DFT results

CsAu3Se2 (C2/m); DFT (PBEsol); B_0 13 GPa
Co2AuSn4 (R-3m), (0001) surface, 9.0 Å film; r2SCAN meta-GGA; mean distance to the closest neighbouring atom 2.599 Å; film thickness measured between the outermost atomic centers 7.149 Å; minimum interatomic distance 2.573 Å
Mg2AgInS4 (Fmm2); mTASK; median ħω of optical transitions 8.775 eV
Pt5NiAl9 (P3m1), neutral Al vacancy (site 8 of 9), 45 atoms per supercell, pure elements as reference; r2SCAN meta-GGA; ΔE_f 3.0 eV
B5P2As2Sb (Imm2), Hg substituting for B (next to 2 As and 2 Sb), 1 in 25; r2SCAN meta-GGA; ΔE_sub 3.6 eV
La2IrPd(110) surface (P4/mmm), 5.0 Å thick film; r2SCAN meta-GGA (remark: doubtful); N(E) within ~0.2 eV of E_F 0.558 states/eV per atom
V5S4 (I4/m), P substituting for S, on 1 of 12 sublattice sites; DFT-LDA (remark: doubtful: it includes the strain energy of another functional's geometry); ΔE_sub 0.7 eV
LaAuGa6 (P4/mmm); WC; N(E) within ~0.4 eV of E_F 0.279 states/eV per atom